Simulation summary

HfPtSi (Pnma) (+1.5% biaxial strain in the (001) plane) was studied in PET-OMat-S+D3(BJ) (machine-learned potential), where its lowest zone-center optical phonon frequency (negative if imaginary) equals 79.02 cm⁻¹.
Within PBE, a 2D slab of AlCl3 (under an in-plane biaxial strain of +2%) is found to have a lowest zone-center optical phonon frequency (negative if imaginary) of 100.2 cm⁻¹.
MoV2 (No. 227) was studied in PET-OMAD-S (machine-learned potential), where its lowest zone-center optical phonon frequency (negative if imaginary) equals 169.2 cm⁻¹.
LaYAl2O6 (No. 121) was studied in PBEsol, where its lowest zone-center optical phonon frequency (negative if imaginary) equals -123.7 cm⁻¹.
Li2PdCd (Fm-3m) (on the lattice of Li2PdAg) was studied in r2SCAN, where its lowest zone-center optical phonon frequency (negative if imaginary) equals 110.0 cm⁻¹.
Cd2HgS3 (No. 119) (ε_biax = -1% in the (001) plane) was studied in r2SCAN, where its lowest zone-center optical phonon frequency (negative if imaginary) equals 27.73 cm⁻¹.
Ir2Sb (No. 225) was studied in PBE, where its lowest zone-center optical phonon frequency (negative if imaginary) equals 150.8 cm⁻¹.
FeCo2Ni3 (No. 12) was studied in EAM (force field), where its lowest zone-center optical phonon frequency (negative if imaginary) equals 159.4 cm⁻¹.